Simulation summary

- SiMe3(NHSiMe3) adsorbed on α-cristobalite SiO2(101) with 2.4 OSiMe3 and 2.4 OH per nm², coverage 0.61 per nm², intact: r²SCAN+rVV10 (remark: one of several forms of this termination) slab deformation energy 0.02 eV, adsorbate contribution to the deformation energy 0.01 eV, interaction energy of the strained adsorbate and surface in the distortion/interaction analysis -0.54 eV, nonlocal dispersion component of E_ads -0.42 eV